Ta5Mo (P4/mmm, tetragonal) was studied in r2SCAN (remark: without LO-TO splitting), where its top optical phonon equals 208 cm⁻¹.